diffusion of the Co self-interstitial along the coincidence interface of B20 CoSi(001) with N-terminated TiN(111), matched at 6:15 surface cells, rotated by 0°, TiN strained by 1.5% and -2.4% / DFT-r2SCAN (remark: this method missed its lab check; an idealized interface; the host has moments that may be an artifact; not relaxed in its magnetic state; the interface was relaxed in a higher electronic state) / ΔE_seg (reference: same defect in bulk CoSi, negative = segregation favored): -4.55 eV
gas-phase reaction Y(MeCp)3 + HF → Y(MeCp)2F + MeCpH / r²SCAN-D4//PBE0-D3(BJ) (remark: not checked against measurements) / molar enthalpy of reaction, Δ_rH_m, at 298 K: -56.0 kJ/mol
beta-gallium(III) oxide (No. 12), As_O, on the O site with 3 Ga neighbours at a mean 1.87 Å, net spin 1 μB at charge +2 and 0 μB at charge +1, in a metastable form at charge +2 / DFT-HSE06 (remark: one charge is never the lowest (negative U)) / configuration coordinate displacement ΔQ for the +2/+1 transition: 2.94 amu^½ Å / maximum atomic displacement between charge states +2 and +1: 0.16 angstrom
gas-phase reaction YCl2(OH) → YCl2 + OH / PBE0-D3(BJ) / d(Y-O) to the leaving ligand in the reactant: 1.974 angstrom / sum of Wiberg-Mayer bond orders to the leaving ligand: 1.03 / relaxed force constant (1/compliance constant) of the scissile bond: 353 N/m / QTAIM charge of the leaving ligand in the reactant: -0.71 e / vertical bond dissociation energy, electronic energy only: 536 kJ/mol
otherwise hydrogen-covered silicon (110) surface, reaction Ge2H6(g) → Ge2H5* + H* (dissociative adsorption) at two top atoms that surface each other across a trough (bare Si and bare Si), 1.25 nm² cell / r²SCAN+rVV10 / ZPE correction to the activation barrier, relative to the adsorbed state: -0.02 eV / ZPE(TS) − ZPE(separated reactants): -0.01 eV / ZPE contribution to the adsorption energy of the precursor state before reaction: 0.02 eV / ΔZPE of reaction (separated reactants → product): 0.05 eV
reaction CuI* + SiH3* → Cu* + SiH3I* on Cu(111) / harmonic transition-state theory on r²SCAN+rVV10//rev-vdW-DF2 (remark: the same calculation in rev-vdW-DF2 missed its lab check on barriers) / log10 of the forward rate constant in s⁻¹ at 200 °C, per site at unit coverages: 0.4 / log10 of the forward rate constant in s⁻¹ at 300 °C, per site at unit coverages: 2.4 / log10 of the forward rate constant in s⁻¹ at 400 °C, per site at unit coverages: 3.8 / log10 of the reverse rate constant in s⁻¹ at 300 °C, per site at unit coverages: 12.4
isolated system of one neutral sulfur atom and one neutral copper atom, lowest electronic state found, spin-unrestricted / scalar-relativistic r²SCAN / ⟨S²⟩(R = 1.8 Å): 0.76
gas-phase reaction Ti(OMe)4 → TiH(OMe)3 + HCHO / r²SCAN-D4//PBE0-D3(BJ) (remark: not checked against measurements) / molar enthalpy of reaction, Δ_rH_m, at 298 K: 247.1 kJ/mol
single Mn atom on freestanding 1T-SnS₂ monolayer with one S vacancy in the top S layer / HSE06+rVV10 on r²SCAN+rVV10 geometries (remark: not checked against measurements; a trap on the path costs more to leave; from below, a trap on the path costs more to leave; assumes that the spin changes freely) / penetration barrier from above, relative to the landing site: 1.61 eV / activation energy for passing through the sheet from below, starting from the landing site: 2.01 eV
product complex for the gas-phase silylation reaction RhCl(CO)₂ + Si₂H₆ → Rh(SiH₃)(CO)₂ + SiH₃Cl, singlet / r²SCAN-D4//ωB97X-D3(BJ) (remark: not checked against measurements) / ΔH(298 K) relative to separated reactants: -139.3 kJ/mol
amorphous Si₃N₄ film surface with NH₂ and NH site densities of 4.3 and 4.3 nm⁻², respectively, reaction N-H* + Ru(PhEt)(Et-chd) → N-Ru(PhEt)(Et-chd·H)* (Ru(PhEt)(Et-chd) = (1-ethyl-1,4-cyclohexadiene)(ethylbenzene)ruthenium), 1.16 nm² cell / r²SCAN+rVV10 (remark: its edge-sharing tetrahedra may be unusually reactive; one patch of a glass that a learned potential made; the path runs on past a lower product; the slab has a lower form) / length of the new H-C bond in the product: 1.23 angstrom / length of the new Ru-N bond in the product: 2.06 angstrom
the reaction CNH* → CN* + H* on Al-terminated θ-CuAl2(001) / rev-vdW-DF2 (remark: not checked against measurements; the surface itself rearranges) / reaction energy with each species adsorbed separately: 0.15 eV